Formula  System  Theory  Remark  Result
bare amorphous InGaZnO4  Mg atom (in C5H5Mg; bonded to 3 C, and to 3 O of the surface) of reacted MgCp2 (split into C5H5Mg (on O and Zn) and C5H5 (on In)), coverage 0.86 per nm²  r2SCAN+rVV10  one small patch, and a learned potential made the glass; other products may be lower  smallest bond length d(Mg–C) 2.32 Å; maximum Mg–C bond length 2.52 Å; shortest Mg–O bond length to the surface 1.95 Å; longest Mg–O bond length to the surface 2.11 Å; perpendicular height above the outermost heavy atom of the adsorbate-free substrate -0.5 Å
monoclinic HfO₂(-111) hydroxylated to 2.3 bridged and 2.3 terminal OH groups/nm²  Mg atom (bonded to 6 C, and to 2 O of the surface) of intact adsorbed MgCp2, at a coverage of 0.76/nm²  r2SCAN+rVV10  partly dissociated, with a bond stretched by over 18%  smallest bond length d(Mg–C) 2.34 Å; maximum Mg–C bond length 2.55 Å; shortest Mg–O bond length to the surface 2.03 Å; longest Mg–O bond length to the surface 2.09 Å; perpendicular height above the outermost heavy atom of the adsorbate-free substrate 0.9 Å
hydroxylated MgO(111) surface with 13.1 bridging OH groups per nm²  Mg atom (in C5H5Mg; bonded to 5 C, and to 3 O of the surface) of the adsorbed product of the step O-H* + MgCp2 → O-Mg(C5H5)* + CpH, at a coverage of 1.09/nm²  r2SCAN+rVV10  the product may have lower forms  smallest bond length d(Mg–C) 2.39 Å; maximum Mg–C bond length 2.47 Å; shortest Mg–O bond length to the surface 1.89 Å; longest Mg–O bond length to the surface 2.09 Å; perpendicular height above the outermost heavy atom of the adsorbate-free substrate 1.3 Å
NH₂- and NH-covered beta-phase Si₃N₄(0001) (6.0 and 6.0 per nm², respectively)  Mg atom (in C5H5Mg; bonded to 2 C, and to 3 N of the surface) of the adsorbed product of the step N-H* + MgCp2 → N-Mg(C5H5)* + CpH, at a coverage of 0.67/nm²  r2SCAN+rVV10  the product may have lower forms  smallest bond length d(Mg–C) 2.33 Å; maximum Mg–C bond length 2.38 Å; shortest Mg–N bond length to the surface 2.00 Å; longest Mg–N bond length to the surface 2.28 Å; perpendicular height above the outermost heavy atom of the adsorbate-free substrate 0.1 Å